Crystal & Space group & Case & Functional & Remark & Result \\
\hline
ordered Ge1.5Si1.5N4 & Pm & neutral Si vacancy (VSi) (site 3 of 3), 28 atoms/cell & DFT (PBEsol) & doubtful: the cell, or its vacuum, may be too small for this result & mean radial displacement of the defect's first coordination shell (positive outward) 0.443 Å; largest displacement of a host atom 0.866 Å \\
MnAl2O4 spinel & Fd-3m & neutral Mn vacancy, 28-atom cell & r2SCAN meta-GGA & - & mean radial displacement of the defect's first coordination shell (positive outward) 0.071 Å; largest displacement of a host atom 0.161 Å \\
ordered Ga0.5Al0.5P & P-4m2 & neutral P vacancy (VP), 32 atoms/cell & DFT (PBE) & - & mean radial displacement of the defect's first coordination shell (positive outward) -0.181 Å; largest displacement of a host atom 0.245 Å \\
Hf2GeSiO8 & I-4 & neutral Ge-on-Hf antisite defect (GeHf) (site 2 of 2), 24 atoms/cell & DFT (PBEsol) & - & mean radial displacement of the defect's first coordination shell (positive outward) -0.040 Å; largest displacement of a host atom 0.077 Å \\
silver indium telluride (AgInTe2) & R3m & neutral Te vacancy (VTe) (next to 1 Ag and 3 In), 28 atoms/cell & DFT (PBE) & - & mean radial displacement of the defect's first coordination shell (positive outward) -0.268 Å; largest displacement of a host atom 0.528 Å \\
SiGe & Pmna & neutral Si-on-Ge antisite, under -3% of biaxial strain in the (001) plane, 32-atom cell & DFT (PBEsol) & - & mean radial displacement of the defect's first coordination shell (positive outward) -0.040 Å; largest displacement of a host atom 0.042 Å \\
purple plague (AuAl2) & - & neutral Au vacancy (VAu), 24 atoms/cell & r2SCAN meta-GGA & - & mean radial displacement of the defect's first coordination shell (positive outward) -0.092 Å; largest displacement of a host atom 0.092 Å \\
HfGeSi2O8 & Pmm2 & neutral Ge-on-Si antisite defect (GeSi) (site 2 of 4), 24 atoms/cell & DFT (PBEsol) & - & mean radial displacement of the defect's first coordination shell (positive outward) 0.064 Å; largest displacement of a host atom 0.099 Å \\
1T-platinum ditelluride & - & neutral Te vacancy (VTe), 27 atoms/cell & DFT (PBE) & - & mean radial displacement of the defect's first coordination shell (positive outward) 0.062 Å; largest displacement of a host atom 0.111 Å \\
zinc-blende ZnS & F-43m & neutral Zn-on-S antisite, 32-atom cell & DFT (PBEsol) & - & mean radial displacement of the defect's first coordination shell (positive outward) 0.121 Å; largest displacement of a host atom 0.121 Å \\
Be3CdS2Te2 & R3m & neutral Te vacancy (site 2 of 2), 32-atom cell & DFT (PBE) & - & mean radial displacement of the defect's first coordination shell (positive outward) -0.081 Å; largest displacement of a host atom 0.227 Å \\
zinc-blende indium phosphide & F-43m & neutral P vacancy (VP), 32 atoms/cell & DFT (PBE) & - & mean radial displacement of the defect's first coordination shell (positive outward) -0.212 Å; largest displacement of a host atom 0.212 Å \\
Sn2Ge5Si & R3m & neutral Ge vacancy (site 1 of 5), 32-atom cell & DFT (PBEsol) & - & mean radial displacement of the defect's first coordination shell (positive outward) -0.547 Å; largest displacement of a host atom 1.921 Å \\
FeCu2SSe2 & P3m1 & neutral Fe-on-Cu antisite defect (FeCu) (next to 4 S), 36 atoms/cell & DFT (PBEsol) & - & mean radial displacement of the defect's first coordination shell (positive outward) -0.048 Å; largest displacement of a host atom 0.085 Å \\
tetragonal silicon disulfide & - & neutral S vacancy (VS), 24 atoms/cell & DFT (PBEsol) & - & mean radial displacement of the defect's first coordination shell (positive outward) -0.335 Å; largest displacement of a host atom 0.501 Å \\
tin carbide (SnC) & P6_3mc & neutral Sn vacancy (VSn) (site 1 of 2), biaxial ε∥ = +0.8% on (0001), 32 atoms/cell & DFT (PBEsol) & - & mean radial displacement of the defect's first coordination shell (positive outward) 0.211 Å; largest displacement of a host atom 0.228 Å \\
PtTiSe2Te2 & Pm & neutral Ti vacancy (VTi), 24 atoms/cell & PBE+D3(BJ) & - & mean radial displacement of the defect's first coordination shell (positive outward) -0.049 Å; largest displacement of a host atom 0.704 Å \\
KCaCO3F & P-6m2 & neutral K vacancy, 28-atom cell & DFT (PBE) & - & mean radial displacement of the defect's first coordination shell (positive outward) 0.133 Å; largest displacement of a host atom 0.253 Å \\
Zn5MgO6 & P3m1 & neutral O vacancy (VO) (site 4 of 6), 36 atoms/cell & DFT (PBEsol) & - & mean radial displacement of the defect's first coordination shell (positive outward) -0.227 Å; largest displacement of a host atom 0.311 Å \\
IrTiO4 & P-42_1m & neutral Ir vacancy (VIr), 24 atoms/cell & r2SCAN meta-GGA & - & mean radial displacement of the defect's first coordination shell (positive outward) 0.113 Å; largest displacement of a host atom 0.194 Å \\
W4S3Se5 & P3m1 & neutral Se-on-W antisite (site 1 of 4), 36-atom cell & PBE+D3(BJ) & - & mean radial displacement of the defect's first coordination shell (positive outward) 0.132 Å; largest displacement of a host atom 0.176 Å \\
HfZrN & Pmn21 & neutral Zr vacancy, 24-atom cell & r2SCAN meta-GGA & - & mean radial displacement of the defect's first coordination shell (positive outward) 0.055 Å; largest displacement of a host atom 0.129 Å \\
zinc-blende InSb & F-43m & neutral In vacancy, 32-atom cell & DFT-LDA & - & mean radial displacement of the defect's first coordination shell (positive outward) -0.501 Å; largest displacement of a host atom 0.501 Å \\
Ti3NbSi4 & Pmmm & neutral Si vacancy (VSi) (next to 4 Si and 8 Ti), 32 atoms/cell & r2SCAN meta-GGA & - & mean radial displacement of the defect's first coordination shell (positive outward) -0.024 Å; largest displacement of a host atom 0.311 Å \\
SnGe2Si3N8 & Pm & neutral Ge vacancy (VGe) (site 1 of 2), 28 atoms/cell & DFT (PBE) & - & mean radial displacement of the defect's first coordination shell (positive outward) -0.080 Å; largest displacement of a host atom 0.205 Å \\
cubic strontium titanate & Pm-3m & neutral Sr vacancy (VSr), 40 atoms/cell & DFT (PBEsol) & - & mean radial displacement of the defect's first coordination shell (positive outward) 0.082 Å; largest displacement of a host atom 0.082 Å \\
ZnCd4MgS6 & P3m1 & neutral S vacancy (VS) (site 2 of 6), 36 atoms/cell & r2SCAN meta-GGA & - & mean radial displacement of the defect's first coordination shell (positive outward) -0.452 Å; largest displacement of a host atom 0.639 Å \\
Ba2LuNbO6 & Fm-3m & neutral Lu-on-Ba antisite, 30-atom cell & DFT (PBE) & - & mean radial displacement of the defect's first coordination shell (positive outward) -0.059 Å; largest displacement of a host atom 0.581 Å \\
BiSb3S2Te4 & Cm & neutral Sb vacancy (VSb) (site 2 of 3), 30 atoms/cell & PBE+D3(BJ) & - & mean radial displacement of the defect's first coordination shell (positive outward) -0.137 Å; largest displacement of a host atom 0.226 Å \\
Ta3WMo2 & Amm2 & neutral W-on-Ta antisite (next to 4 Mo, 6 Ta and 4 W), 24-atom cell & r2SCAN meta-GGA & doubtful: the result may have an error that comes from the set-up or the analysis & mean radial displacement of the defect's first coordination shell (positive outward) -0.013 Å \\
SnHfZn2O6 & R3 & neutral Hf vacancy (VHf), 40 atoms/cell & DFT (PBE) & - & mean radial displacement of the defect's first coordination shell (positive outward) 0.172 Å; largest displacement of a host atom 0.498 Å \\
ordered Zr0.5Ti0.5N & R-3m & neutral N vacancy (VN), 28 atoms/cell & DFT (PBE) & - & mean radial displacement of the defect's first coordination shell (positive outward) 0.087 Å; largest displacement of a host atom 0.124 Å \\